r²SCAN + T-matrix and Boltzmann transport gives a Ge substitutional on C in 4H-silicon carbide (4H polytype, hexagonal (h) C site, neutral, averaged over directions) (remark: this method missed its lab check) a lattice thermal conductivity at 300 K (1e17 defects/cm³) of 426 W/(m K), a lattice thermal conductivity at 300 K (1e18 defects/cm³) of 408 W/(m K), a lattice thermal conductivity at 300 K (1e19 defects/cm³) of 328 W/(m K) and a lattice thermal conductivity at 300 K (1e20 defects/cm³) of 183 W/(m K). HSE06 (partly with r²SCAN force constants) + T-matrix and Boltzmann transport predicts that interstitial P in wurtzite AlN in P63mc (charge -1, no free-carrier scattering, 1e20 defects/cm³, averaged over directions) (remark: the same calculation in r2SCAN missed its lab check on dopants that give free carriers; the defect's scattering is probably a little low) has a lattice thermal conductivity at 300 K (with only the defect's force-constant change, as if it had no mass) of 99.2 W/(m K). HSE06 (partly with r²SCAN force constants) + T-matrix and Boltzmann transport gives interstitial Na in C in Fd-3m (charge +1, no free-carrier scattering) (remark: the same calculation in r2SCAN missed its lab check on dopants that give free carriers; from a small supercell, whose images affect the defect strongly) a lattice thermal conductivity at 300 K (1e17 defects/cm³) of 2590 W/(m K), a lattice thermal conductivity at 300 K (1e18 defects/cm³) of 2410 W/(m K), a lattice thermal conductivity at 300 K (1e19 defects/cm³) of 1600 W/(m K), a lattice thermal conductivity at 300 K (1e20 defects/cm³) of 688 W/(m K) and a lattice thermal conductivity at 300 K (1e21 defects/cm³) of 268 W/(m K). HSE06 (partly with r²SCAN force constants) + T-matrix and Boltzmann transport predicts that F on O's site in alpha-Al2O3 in R-3c (charge +1, no free-carrier scattering, averaged over directions) (remark: the same calculation in r2SCAN missed its lab check on dopants that give free carriers; the defect's scattering is probably a little low) has a lattice thermal conductivity at 300 K (1e17 defects/cm³) of 37.3 W/(m K), a lattice thermal conductivity at 300 K (1e18 defects/cm³) of 37.3 W/(m K), a lattice thermal conductivity at 300 K (1e19 defects/cm³) of 37.1 W/(m K), a lattice thermal conductivity at 300 K (1e20 defects/cm³) of 35.0 W/(m K) and a lattice thermal conductivity at 300 K (1e21 defects/cm³) of 25.9 W/(m K). PBEsol (partly with r²SCAN force constants) + T-matrix and Boltzmann transport gives a Cu substitutional on In in bixbyite indium sesquioxide (S6-symmetric In site, charge +2, no free-carrier scattering, 1e20 defects/cm³) (remark: the same calculation in r2SCAN missed its lab check on dopants that give free carriers; the defect's scattering is probably a little low; sensitive to a small gap between the defect's levels) a lattice thermal conductivity at 300 K (free paths limited by boundaries to 20 nm) of 3.32 W/(m K), a lattice thermal conductivity at 300 K (free paths limited by boundaries to 100 nm) of 5.48 W/(m K) and a lattice thermal conductivity at 300 K (free paths limited by boundaries to 1000 nm) of 9.18 W/(m K). PBEsol (partly with r²SCAN force constants) + T-matrix and Boltzmann transport predicts that a B substitutional on Hf in baddeleyite-type hafnium dioxide (charge -1, B relaxed off the site, like an interstitial beside a vacancy, no free-carrier scattering, 1e20 defects/cm³, averaged over directions) (remark: the same calculation in r2SCAN missed its lab check on dopants that give free carriers; the host's anharmonic force constants fit less well than usual) has a lattice thermal conductivity at 300 K (with only the defect's mass change) of 12.2 W/(m K). HSE06 (partly with r²SCAN force constants) + T-matrix and Boltzmann transport gives Mn on Mg's site in MgO in Fm-3m (neutral, 5 unpaired electrons, 1e20 defects/cm³) (remark: the same calculation in r2SCAN missed its lab check; leaves out scattering by the defect's spin or reorientation) a lattice thermal conductivity at 300 K (free paths limited by boundaries to 20 nm) of 18.1 W/(m K), a lattice thermal conductivity at 300 K (free paths limited by boundaries to 100 nm) of 28.5 W/(m K) and a lattice thermal conductivity at 300 K (free paths limited by boundaries to 1000 nm) of 38.1 W/(m K). PBEsol (partly with r²SCAN force constants) + T-matrix and Boltzmann transport predicts that a Fe substitutional on Zn in rhombohedral indium gallium zinc oxide (ZnInGaO4) in R3m, no. 160 (ordered model, charge +2, 4 unpaired electrons, no free-carrier scattering, averaged over directions) (remark: the same calculation in r2SCAN missed its lab check on dopants that give free carriers; the defect's scattering is probably a little low; leaves out scattering by the defect's spin or reorientation; the real, disordered material conducts heat much less well) has a lattice thermal conductivity at 300 K (1e17 defects/cm³) of 23.2 W/(m K), a lattice thermal conductivity at 300 K (1e18 defects/cm³) of 23.1 W/(m K), a lattice thermal conductivity at 300 K (1e19 defects/cm³) of 22.5 W/(m K), a lattice thermal conductivity at 300 K (1e20 defects/cm³) of 19.0 W/(m K) and a lattice thermal conductivity at 300 K (1e21 defects/cm³) of 11.3 W/(m K).